Simulation summary

compound	space group	functional	cell volume per atom [Å3/atom]
CuNb2Se6	C2/m, no. 12	rev-vdW-DF2	21.9